DFT results

Crystal & Symmetry & System & Functional & Remark & Result \\
\hline
MnFe2Si & Fm-3m & - & PBE & - & density of states N(E) averaged over approximately E$_F$ ± 0.2 eV 0.997 states/eV per atom; average Fermi velocity 1.341 10⁵ m/s; spin polarization near E$_F$ 98.14 %; max. atomic spin moment m$_s$ 2.337 μB \\
MgPb & No. 51 & uniaxially strained by +2% along [010] & r²SCAN & - & density of states N(E) averaged over approximately E$_F$ ± 0.2 eV 0.399 states/eV per atom; average Fermi velocity 12.35 10⁵ m/s \\
Fe4Pd & R-3m & - & PBEsol & - & density of states N(E) averaged over approximately E$_F$ ± 0.2 eV 0.924 states/eV per atom; spin polarization near E$_F$ -63.40 %; max. atomic spin moment m$_s$ 2.726 μB \\
Al$_2$C$_2$Ca$_3$Hf$_3$ & No. 115 & - & revTPSS & - & density of states N(E) averaged over approximately E$_F$ ± 0.2 eV 0.334 states/eV per atom \\
CTiW & No. 160 & using the ZrTiC cell parameters & PBE & - & density of states N(E) averaged over approximately E$_F$ ± 0.2 eV 0.664 states/eV per atom; average Fermi velocity 2.474 10⁵ m/s; isotropically averaged Drude plasma energy 2.657 eV; ħω_p,ab 2.515 eV; Drude plasma frequency for light polarized along c 2.920 eV; bulk resistivity × MFP, directional mean 18.01 10⁻¹⁶ Ω m² \\
Ge$_2$NiPd & No. 31 & under biaxial strain of -3.6% in the (001) plane, other dimensions fixed & PBEsol & - & density of states N(E) averaged over approximately E$_F$ ± 0.2 eV 0.297 states/eV per atom; strain energy 45.32 meV per atom; direction-averaged in-plane stress σ$_{ip}$ (positive for tension) -14.96 GPa \\
CoFe & No. 187 & - & PBE & doubtful & density of states N(E) averaged over approximately E$_F$ ± 0.2 eV 1.864 states/eV per atom; average Fermi velocity 2.381 10⁵ m/s \\
GaLi$_2$Pt & No. 216 & - & PBE & - & density of states N(E) averaged over approximately E$_F$ ± 0.2 eV 0.334 states/eV per atom; average Fermi velocity 8.721 10⁵ m/s \\
CoSi$_2$Ta & No. 47 & - & optB86b-vdW & - & density of states N(E) averaged over approximately E$_F$ ± 0.2 eV 0.730 states/eV per atom; average Fermi velocity 3.432 10⁵ m/s \\
Ag$_3$GeLa$_3$Si$_2$ & No. 174 & - & PBE & doubtful & density of states N(E) averaged over approximately E$_F$ ± 0.2 eV 0.165 states/eV per atom \\
MoReS$_4$ & - & atomically thin sheet & PBE & - & density of states N(E) averaged over approximately E$_F$ ± 0.2 eV 0.548 states/eV per atom \\
Pt$_2$Te$_6$W & No. 12 & - & PBEsol & - & density of states N(E) averaged over approximately E$_F$ ± 0.2 eV 0.636 states/eV per atom \\
Al$_4$CuIr$_2$Ni & No. 65 & uniaxially strained by +2.4% along [010] & LDA (VWN) & - & density of states N(E) averaged over approximately E$_F$ ± 0.2 eV 0.329 states/eV per atom \\
ordered Ta$_{1.5}$Nb$_{1.5}$Sn & No. 155 & - & LAK & - & density of states N(E) averaged over approximately E$_F$ ± 0.2 eV 1.103 states/eV per atom \\
NbSe$_4$W & No. 187 & biaxially strained by -1.2% in the (0001) plane & PBEsol & - & density of states N(E) averaged over approximately E$_F$ ± 0.2 eV 0.459 states/eV per atom \\
Ag$_2$In & No. 8 & biaxially strained by +2.4% in the (001) plane & PBEsol & - & density of states N(E) averaged over approximately E$_F$ ± 0.2 eV 0.250 states/eV per atom \\
ordered PdGe$_{0.25}$Si$_{0.75}$ & No. 6 & - & PBE & - & density of states N(E) averaged over approximately E$_F$ ± 0.2 eV 0.275 states/eV per atom \\
CoNiCu & C2 & - & PBE & - & density of states N(E) averaged over approximately E$_F$ ± 0.2 eV 1.142 states/eV per atom; spin polarization near E$_F$ -72.33 %; max. atomic spin moment m$_s$ 1.727 μB \\
Fe4CoNi & Amm2 & - & r²SCAN & - & density of states N(E) averaged over approximately E$_F$ ± 0.2 eV 0.684 states/eV per atom; spin polarization near E$_F$ -58.87 %; max. atomic spin moment m$_s$ 3.054 μB \\
CNNbW & No. 123 & - & PBEsol & - & density of states N(E) averaged over approximately E$_F$ ± 0.2 eV 0.553 states/eV per atom \\
OTi & No. 131 & 10 GPa & PBEsol & doubtful & density of states N(E) averaged over approximately E$_F$ ± 0.2 eV 0.655 states/eV per atom \\
Al$_2$Cu & No. 164 & - & PBE & - & density of states N(E) averaged over approximately E$_F$ ± 0.2 eV 0.271 states/eV per atom; average Fermi velocity 9.434 10⁵ m/s; isotropically averaged Drude plasma energy 7.599 eV; ħω_p,ab 8.398 eV; Drude plasma frequency for light polarized along c 5.674 eV; bulk resistivity × MFP, directional mean 10.14 10⁻¹⁶ Ω m² \\
CrIn$_2$O$_6$Ti & No. 187 & - & PBEsol & - & density of states N(E) averaged over approximately E$_F$ ± 0.2 eV 0.241 states/eV per atom; spin polarization near E$_F$ 31.90 %; max. atomic spin moment m$_s$ 2.925 μB \\
Si$_4$TaTi$_2$Zr & No. 47 & - & WC & - & density of states N(E) averaged over approximately E$_F$ ± 0.2 eV 0.529 states/eV per atom \\
TiMoCN & P3m1 & -0.5% uniaxial strain along [1-100] & PBE & - & density of states N(E) averaged over approximately E$_F$ ± 0.2 eV 0.370 states/eV per atom; strain energy 0.397 meV per atom; longitudinal stress in uniaxial tension (+) or compression (−) -2.315 GPa \\
As$_2$GaIn$_2$Sb & No. 156 & - & PBEsol & - & density of states N(E) averaged over approximately E$_F$ ± 0.2 eV 0.072 states/eV per atom \\
Mo$_3$NbW$_2$ & No. 35 & biaxially strained by +1.5% in the (010) plane & revPBE & - & density of states N(E) averaged over approximately E$_F$ ± 0.2 eV 0.519 states/eV per atom \\
CrTiNbN3 & P3m1 & +2% biaxial strain in the (11-20) plane & PBEsol & - & density of states N(E) averaged over approximately E$_F$ ± 0.2 eV 0.409 states/eV per atom; spin polarization near E$_F$ -7.42 %; max. atomic spin moment m$_s$ 2.323 μB; strain energy 12.05 meV per atom; direction-averaged in-plane stress σ$_{ip}$ (positive for tension) 10.14 GPa \\
Co$_2$Fe$_3$Ni & No. 123 & biaxially strained by -0.5% in the (100) plane & PBE & - & density of states N(E) averaged over approximately E$_F$ ± 0.2 eV 1.034 states/eV per atom; spin polarization near E$_F$ -71.63 %; max. atomic spin moment m$_s$ 2.788 μB; strain energy 0.157 meV per atom; direction-averaged in-plane stress σ$_{ip}$ (positive for tension) -0.341 GPa \\
Al$_3$Sn & No. 223 & using the Zr$_3$Sn cell parameters & PBE & doubtful & density of states N(E) averaged over approximately E$_F$ ± 0.2 eV 0.609 states/eV per atom \\
TaW4CN4 & P-6m2 & +2% biaxial strain in the (0001) plane & revPBE & doubtful: the k-mesh, or the interpolation on it, may be too coarse & density of states N(E) averaged over approximately E$_F$ ± 0.2 eV 0.407 states/eV per atom \\
Ag$_3$Pd$_3$Sn$_2$ & No. 25 & biaxially strained by -1.6% in the (100) plane & r²SCAN & - & density of states N(E) averaged over approximately E$_F$ ± 0.2 eV 0.369 states/eV per atom; strain energy 4.576 meV per atom; direction-averaged in-plane stress σ$_{ip}$ (positive for tension) -2.898 GPa \\